Calculated properties

Formula	Case	Method	Remark	Result
Ga substituting for one Si atom at a depth of 6.1 Å in Si-terminated CoSi2(111)	-	rev-vdW-DF2	this method missed its lab check on pure metals; the thin clean slab is slightly more stable with its upper planes slid	energy change on replacing one silicon atom with gallium drawn from gaseous GaH3 less 3/2 H2, the removed atom going to solid silicon -0.86 eV
substitutional As at a lattice site 0.7 Å below the stepped Mo(321) surface	-	rev-vdW-DF2	this method missed its lab check on pure metals	energy change on replacing one molybdenum atom with arsenic drawn from gaseous AsH3 less 3/2 H2, the removed atom going to solid molybdenum -2.38 eV; segregation energy relative to the equivalent site 4.0 Å below the surface (negative if this site is favored) -2.02 eV
Ti in place of one Ni atom 0.1 Å below the Ni/Si-terminated NiSi(010) surface	axes b < a < c, Ti relaxes off the site	RPBE on rescaled rev-vdW-DF2 geometries	the same calculation in rev-vdW-DF2 missed its lab check on pure metals	formation energy of substitutional Ti on the Ni site, referenced to solid Ti and ferromagnetic solid Ni 0.20 eV; segregation energy relative to the equivalent site 5.0 Å below the surface (negative if this site is favored) -1.10 eV
Ru in place of one Si atom 4.5 Å below the Si-terminated IrSi(011) surface	axes b < a < c	RPBE on rescaled rev-vdW-DF2 geometries	the same calculation in rev-vdW-DF2 missed its lab check on pure metals; a whole plane shifted sideways, so it may depend on the slab's size	E_sub (Ru replacing Si, solid Ru and Si as references) 3.02 eV
Mo in place of one Al atom 2.3 Å below the Al-terminated θ-CuAl2(001) surface	-	rev-vdW-DF2	this method missed its lab check on pure metals	E_sub (Mo replacing Al, solid Mo and Al as references) 0.95 eV; segregation energy relative to the equivalent site 4.7 Å below the surface (negative if this site is favored) 0.23 eV
S in place of one Al atom 1.1 Å below the Al-terminated Al3Ta(110) surface	S relaxes off the site	RPBE on rescaled rev-vdW-DF2 geometries	the same calculation in rev-vdW-DF2 missed its lab check on pure metals	formation energy of substitutional S on the Al site relative to H2S(g) − H2(g) and Al(s) 1.06 eV; segregation energy relative to the equivalent site 4.0 Å below the surface (negative if this site is favored) -0.86 eV
O in place of one Ti atom 4.2 Å below the TiN(100) surface	O displaced from the lattice site after relaxation	RPBE on rescaled rev-vdW-DF2 geometries	the same calculation in rev-vdW-DF2 missed its lab check on pure metals; run without spin, though it may be magnetic	formation energy of substitutional O on the Ti site relative to H2O(g) − H2(g) and Ti(s) 6.49 eV
single P-for-Nb substitution in the uppermost atomic plane of Nb(110)	-	rev-vdW-DF2	this method missed its lab check on pure metals	energy change on replacing one niobium atom with phosphorus drawn from gaseous PH3 less 3/2 H2, the removed atom going to solid niobium -2.16 eV; segregation energy relative to the equivalent site 4.6 Å below the surface (negative if this site is favored) -0.63 eV
gallium in place of an tantalum atom in amorphous Ta4N5	averaged over sites	RPBE on r2SCAN geometries	not checked against measurements; a learned potential made the glass	ΔE_sub, reference: bulk Ga, bulk Ta 1.84 eV
Ti substituting for one W atom at a depth of 1.2 Å in Si-terminated tetragonal WSi2(112)	-	r2SCAN+rVV10 on rescaled rev-vdW-DF2 geometries	the same calculation in rev-vdW-DF2 missed its lab check on pure metals	E_sub (Ti replacing W, solid Ti and W as references) -0.61 eV; segregation energy relative to the equivalent site 5.1 Å below the surface (negative if this site is favored) -0.38 eV
Mo_Al defect 4.1 Å beneath the Al/Co-terminated (110) surface of CoAl	-	r2SCAN+rVV10 on rescaled rev-vdW-DF2 geometries	the same calculation in rev-vdW-DF2 missed its lab check on pure metals; the slab may have a lower magnetic state	E_sub (Mo replacing Al, solid Mo and Al as references) 2.03 eV
substitutional Nb at the Ti site 1.8 Å below the Si-terminated C54-TiSi2(111) surface	lattice parameters a < b < c	RPBE on rescaled rev-vdW-DF2 geometries	the same calculation in rev-vdW-DF2 missed its lab check on pure metals; the clean surface is partly reconstructed	E_sub (Nb replacing Ti, solid Nb and Ti as references) 0.12 eV
sodium in place of an titanium atom in amorphous TiSi	averaged over sites	RPBE on r2SCAN geometries	not checked against measurements; a learned potential made the glass	ΔE_sub, reference: bulk Na, bulk Ti 2.32 eV
As_Si in tetragonal MoSi2(110) (Mo/Si termination, site depth 2.3 Å)	-	BEEF-vdW on rescaled rev-vdW-DF2 geometries	the same calculation in rev-vdW-DF2 missed its lab check on pure metals	energy change on replacing one silicon atom with arsenic drawn from gaseous AsH3 less 3/2 H2, the removed atom going to solid silicon 0.15 eV; segregation energy relative to the equivalent site 4.5 Å below the surface (negative if this site is favored) -0.03 eV
Sn in place of one Al atom 4.3 Å below the Al/Rh-terminated RhAl(110) surface	-	rev-vdW-DF2	this method missed its lab check on pure metals	substitutional energy of Sn at the Al site (reference states: crystalline α-Sn and Al) 2.11 eV
substitutional Ga at a lattice site 0.7 Å below the stepped Ir(211) surface	-	RPBE on rescaled rev-vdW-DF2 geometries	the same calculation in rev-vdW-DF2 missed its lab check on pure metals	energy change on replacing one iridium atom with gallium drawn from gaseous GaH3 less 3/2 H2, the removed atom going to solid iridium -2.49 eV; segregation energy relative to the equivalent site 4.6 Å below the surface (negative if this site is favored) -1.16 eV
Pt substituting for one Si atom at a depth of 1.9 Å in Si-terminated TaSi2(10-12)	-	RPBE on rescaled rev-vdW-DF2 geometries	the same calculation in rev-vdW-DF2 missed its lab check on pure metals	E_sub (Pt replacing Si, solid Pt and Si as references) 0.55 eV; segregation energy relative to the equivalent site 4.2 Å below the surface (negative if this site is favored) -0.32 eV
Ga in place of one Al atom 2.5 Å below the Al/Sc-terminated Al3Sc(111) surface	-	r2SCAN+rVV10 on rescaled rev-vdW-DF2 geometries	the same calculation in rev-vdW-DF2 missed its lab check on pure metals	energy change on replacing one aluminum atom with gallium drawn from gaseous GaH3 less 3/2 H2, the removed atom going to solid aluminum -1.69 eV; segregation energy relative to the equivalent site 4.9 Å below the surface (negative if this site is favored) -0.02 eV
Zn in place of one Co atom in the top plane of the ferromagnetic Co(0001) surface	-	RPBE on rescaled rev-vdW-DF2 geometries	the same calculation in rev-vdW-DF2 missed its lab check on pure metals	formation energy of substitutional Zn on the Co site, referenced to solid Zn and ferromagnetic solid Co -0.46 eV; segregation energy relative to the equivalent site 4.0 Å below the surface (negative if this site is favored) -0.67 eV
substitutional Ti at the Si site 0.6 Å below the Co/Si-terminated CoSi(100) surface	-	BEEF-vdW on rescaled rev-vdW-DF2 geometries	the same calculation in rev-vdW-DF2 missed its lab check on pure metals; the clean slab may be magnetic	E_sub (Ti replacing Si, solid Ti and Si as references) -0.04 eV
Ta(110) with one Ta atom 2.2 Å below the surface replaced by Ti	-	r2SCAN+rVV10 on rescaled rev-vdW-DF2 geometries	the same calculation in rev-vdW-DF2 missed its lab check on pure metals	E_sub (Ti replacing Ta, solid Ti and Ta as references) 0.13 eV; segregation energy relative to the equivalent site 4.6 Å below the surface (negative if this site is favored) -0.04 eV
iridium in place of an tungsten atom in amorphous W36Si14N50	averaged over sites	RPBE on r2SCAN geometries	not checked against measurements; a learned potential made the glass; the glass settled further at some sites	ΔE_sub, reference: bulk Ir, bulk W 0.22 eV
Zn substituting for one Al atom in the outermost atomic layer of Al-terminated Al3Ti(110)	-	r2SCAN+rVV10 on rescaled rev-vdW-DF2 geometries	the same calculation in rev-vdW-DF2 missed its lab check on pure metals	E_sub (Zn replacing Al, solid Zn and Al as references) 0.35 eV; segregation energy relative to the equivalent site 5.4 Å below the surface (negative if this site is favored) -0.18 eV
single Pt-for-Rh substitution in the uppermost atomic plane of Rh(111)	-	r2SCAN+rVV10 on rescaled rev-vdW-DF2 geometries	the same calculation in rev-vdW-DF2 missed its lab check on pure metals; the slab may have a lower magnetic state	E_sub (Pt replacing Rh, solid Pt and Rh as references) -0.46 eV; segregation energy relative to the equivalent site 4.3 Å below the surface (negative if this site is favored) -0.38 eV
S in place of one Si atom in the top plane of the Ru/Si-terminated CsCl-type RuSi(110) surface	S displaced from the lattice site after relaxation	rev-vdW-DF2	this method missed its lab check on pure metals	formation energy of substitutional S on the Si site relative to H2S(g) − H2(g) and Si(s) 0.43 eV; segregation energy relative to the equivalent site 4.2 Å below the surface (negative if this site is favored) -1.42 eV
Ga substituting for one Al atom at a depth of 2.8 Å in Al-terminated RuAl(100)	-	RPBE on rescaled rev-vdW-DF2 geometries	the same calculation in rev-vdW-DF2 missed its lab check on pure metals	energy change on replacing one aluminum atom with gallium drawn from gaseous GaH3 less 3/2 H2, the removed atom going to solid aluminum -0.40 eV; segregation energy relative to the equivalent site 5.8 Å below the surface (negative if this site is favored) 0.00 eV
Al in place of one Si atom 4.1 Å below the Si-terminated NbSi2(10-12) surface	-	r2SCAN+rVV10 on rescaled rev-vdW-DF2 geometries	the same calculation in rev-vdW-DF2 missed its lab check on pure metals	E_sub (Al replacing Si, solid Al and Si as references) 0.34 eV
Pt substituting for one Si atom in the outermost atomic layer of Si-terminated Mo3Si(110)	-	r2SCAN+rVV10 on rescaled rev-vdW-DF2 geometries	the same calculation in rev-vdW-DF2 missed its lab check on pure metals	E_sub (Pt replacing Si, solid Pt and Si as references) 1.36 eV; segregation energy relative to the equivalent site 3.2 Å below the surface (negative if this site is favored) 0.51 eV
Ru(10-10) with one Ru atom 0.7 Å below the surface replaced by Sn	Sn displaced from the lattice site after relaxation	BEEF-vdW on rescaled rev-vdW-DF2 geometries	the same calculation in rev-vdW-DF2 missed its lab check on pure metals	substitutional energy of Sn at the Ru site (reference states: crystalline α-Sn and Ru) -1.20 eV; segregation energy relative to the equivalent site 4.6 Å below the surface (negative if this site is favored) -1.94 eV
Pd(100) with one Pd atom 1.9 Å below the surface replaced by Ag	-	rev-vdW-DF2	this method missed its lab check on pure metals	E_sub (Ag replacing Pd, solid Ag and Pd as references) -0.04 eV; segregation energy relative to the equivalent site 3.9 Å below the surface (negative if this site is favored) -0.03 eV
Pt(111) with one Pt atom 2.3 Å below the surface replaced by Mo	-	RPBE on rescaled rev-vdW-DF2 geometries	the same calculation in rev-vdW-DF2 missed its lab check on pure metals	E_sub (Mo replacing Pt, solid Mo and Pt as references) -1.89 eV; segregation energy relative to the equivalent site 4.6 Å below the surface (negative if this site is favored) -0.14 eV
W_Al in γ-TiAl(110) (Al termination, depth 5.5 Å)	(hkl) based on the 4-atom cell	RPBE on rescaled rev-vdW-DF2 geometries	the same calculation in rev-vdW-DF2 missed its lab check on pure metals	E_sub (W replacing Al, solid W and Al as references) 0.89 eV